Crystal	Case	Functional	Remark	ALD process window, max. temperature (50–400 °C scanned) [°C]
thermal ALD of Ru on Ru(0001) from Ru(MeCp)2, then N2H4	doses: 10 Pa for 2 s then 100 Pa for 10 s, with 5 s purges	a mean-field microkinetic model on rev-vdW-DF2 (worse than guessing on published processes)	this model missed its lab check; the model has no sink for the precursor's carbon, so any that stays limits growth; no sign that the precursor is stable; rests on which adsorbates are assumed to crowd each other; the precursor may go on decomposing, so the real window may end far lower; the film may be impure	400
thermal ALD cycle Rh(acac)(CO)$_2$ / purge / H$_2$ / purge for Rh on Rh(211)	doses: 10 Pa for 2 s then 100 Pa for 10 s, with 5 s purges, acac: acetylacetonate	a mean-field microkinetic model on r2SCAN+rVV10//rev-vdW-DF2 (worse than guessing on published processes)	this model missed its lab check; every site acts as a step edge in the model; the precursor already loosens a ligand as it lands; the model has no sink for the precursor's carbon, so any that stays limits growth; no sign that the precursor is stable; saturation is unsure, as dense layers rebuild the surface; the slab's lower magnetic state isn't used	400